{"formula": "Cd2SnGeO6", "sg": "R3", "case": "at the lattice parameters of Cu2SnGeO6", "xc": "mBJ", "calculated min. direct gap [eV]": 3.483}
{"formula": "ZrTiS2Se2", "sg": "P3m1", "case": "(0001) biaxial strain, ε = -4.5%", "xc": "r2SCAN+rVV10", "remark": "without LO-TO splitting", "highest-frequency Γ mode without LO–TO splitting [cm^-1]": 378}